Simulation summary

With B1WC, we obtain for Cd2HgC3N6 in C2/m (remark: doubtful: it includes the strain energy of another functional's geometry) an energy of mixing from CdCN2 and HgCN2 in the R-3m structure of -0.185 meV/atom.